Calculated properties

AlInAsSb [P2₁/m, No. 11] | HSE06 | density of states within about 0.2 eV of the Fermi level: 0.269 states/eV per atom
Fe3Pt2Ni3 [P-4m2] | PBEsol | density of states within about 0.2 eV of the Fermi level: 0.981 states/eV per atom | spin polarisation near the Fermi level: -53.23 % | largest spin moment on one atom: 2.796 μB
V₂UO₆ [C2/m, No. 12] | PBEsol (remark: doubtful) | density of states within about 0.2 eV of the Fermi level: 0.998 states/eV per atom | spin polarisation near the Fermi level: 99.95 %
Au₈Cr [I4/mmm, No. 139] | LDA | density of states within about 0.2 eV of the Fermi level: 0.350 states/eV per atom | spin polarisation near the Fermi level: -5.56 % | largest spin moment on one atom: 3.632 μB
RuMn₃Ti₄ [Pmmm, No. 47], biaxially strained by -2.4% in the (001) plane, cell otherwise fixed | PBEsol | density of states within about 0.2 eV of the Fermi level: 0.888 states/eV per atom | largest spin moment on one atom: 0.000 μB | mean in-plane stress, positive in tension: -11.43 GPa
Ti₂Sr₂Sb₂OF₂ [I4/mmm, No. 139], +2.25% equibiaxial strain in (001) | r2SCAN | density of states within about 0.2 eV of the Fermi level: 0.411 states/eV per atom | energy relative to the unstrained cell: 9.588 meV/atom | mean in-plane stress, positive in tension: 3.451 GPa
ZnAg₂IrSc₄ [R3̄m, No. 166] | LDA | density of states within about 0.2 eV of the Fermi level: 0.732 states/eV per atom
PdPt [Pmmn, No. 59] | HSE06 | density of states within about 0.2 eV of the Fermi level: 1.075 states/eV per atom | mean Fermi velocity: 4.816 10⁵ m/s